monoclinic C₁₂H₈AuN₅O₃ in C2, (001) in-plane biaxial strain of +1.5% | r2SCAN+D3(BJ) | longest distance from C to its first shell of neighbours 1.422 Å | strain normal to the (001) plane -1.131 %
triclinic C₃₀H₁₂O₄ in P1̄, under an applied pressure of 8 GPa | rVV10 | longest distance from C to its first shell of neighbours 1.444 Å | change in volume -19.33 %
monoclinic C₂₀H₁₄S₂ in P2₁/c, under an applied pressure of 3 GPa | HSE06+D3 | longest distance from C to its first shell of neighbours 1.477 Å | change in volume -14.80 %
triclinic C₂₈H₂₄N₂O₄S₄ in P1̄, under an applied pressure of 1.5 GPa | r2SCAN+D3(BJ) | longest distance from C to its first shell of neighbours 1.479 Å
triclinic C₁₄H₄S₁₂ in P1̄, under uniaxial strain of +2% in the [010] direction | HSE06+D3 | longest distance from C to its first shell of neighbours 1.348 Å | mean transverse strain -0.379 %
triclinic C₁₈H₁₂F₄ in P1̄, under uniaxial strain of -2% in the [010] direction | HSE06+D3 | longest distance from C to its first shell of neighbours 1.448 Å | mean transverse strain 1.028 %
C8H8Br4 in P21/c, at 1.5 GPa | r2SCAN+D3(BJ) | longest distance from C to its first shell of neighbours 1.496 Å | change in volume -8.808 %
C10H8I2N2Pt in C2/c, at 2 GPa | HSE06+D3 | longest distance from C to its first shell of neighbours 1.451 Å | change in volume -11.72 %
orthorhombic C₂H₆S₂ in P2₁2₁2₁ | r2SCAN+D3(BJ) | longest distance from C to its first shell of neighbours 1.092 Å
orthorhombic Si₂C₃ in Imm2, under an applied pressure of 1 GPa | r2SCAN+rVV10 | longest distance from C to its first shell of neighbours 1.793 Å | change in volume -1.231 %
orthorhombic UVC₂ in Pnma, under uniaxial strain of +2.25% in the [001] direction | r²SCAN | longest distance from C to its first shell of neighbours 2.447 Å | mean transverse strain -0.654 %
orthorhombic W₂Mo₂CrC₅ in Amm2, (001) in-plane biaxial strain of -3% | r²SCAN | longest distance from C to its first shell of neighbours 2.185 Å | strain normal to the (001) plane 1.894 %
triclinic CH₃N₃O₂S in P1̄ | HSE06+D3 | longest distance from C to its first shell of neighbours 1.090 Å
monoclinic C₄H₁₁NO₂ in P2₁/c, under an applied pressure of 1.5 GPa | r2SCAN+D3(BJ) | longest distance from C to its first shell of neighbours 1.525 Å | change in volume -8.412 %
triclinic C₁₀H₈Cl₂CuI₂N₂ in P1̄, under uniaxial strain of +1% in the [100] direction | r2SCAN+D3(BJ) | longest distance from C to its first shell of neighbours 1.388 Å | mean transverse strain -0.208 %
C8H12S4 in P-1, at 4.5 GPa | HSE06+D3 | longest distance from C to its first shell of neighbours 1.605 Å | change in volume -21.47 %
C5H3I2N in Fmm2, -0.75% uniaxial strain along [100] | HSE06+D3 | longest distance from C to its first shell of neighbours 1.386 Å | mean transverse strain 0.044 %
C4HN5 in P21/c, at 4 GPa | r2SCAN+D3(BJ) | longest distance from C to its first shell of neighbours 1.410 Å | change in volume -15.28 %
orthorhombic Si₅GeC₄ in Imm2, under uniaxial strain of +1% in the [100] direction | r²SCAN | longest distance from C to its first shell of neighbours 1.950 Å | mean transverse strain -0.160 %
monoclinic C₂H₆Zn in P2₁/c, under an applied pressure of 8 GPa | HSE06+D3 | longest distance from C to its first shell of neighbours 1.089 Å | change in volume -30.66 %
monoclinic Si₂CO₆ in C2, (001) in-plane biaxial strain of +1% | PBEsol | longest distance from C to its first shell of neighbours 1.390 Å | strain normal to the (001) plane -0.561 %
triclinic C₂₆H₁₀N₄ in P1̄, under an applied pressure of 4 GPa | r2SCAN+D3(BJ) | longest distance from C to its first shell of neighbours 1.443 Å | change in volume -17.32 %
triclinic C₆H₈I₄Hg₂N₂ in P1̄ | r2SCAN+D3(BJ) | longest distance from C to its first shell of neighbours 1.486 Å
triclinic C₂₀H₁₆ in P1̄, under an applied pressure of 1.5 GPa | HSE06+D3 | longest distance from C to its first shell of neighbours 1.499 Å | change in volume -9.116 %